Calculated properties

crystal & space group & theory & result & measured \\
\hline
AlB2-type TaB2 & P6/mmm & DFT-r2SCAN & formation energy per atom -0.68 eV/atom & formation enthalpy = -50.2 kcal/mol, or -0.726 eV/atom \\
Ga5 O12 Tl3 & P2$_1$, #4 & DFT-r2SCAN & total magnetic moment per atom 0.00 μ_B/atom & - \\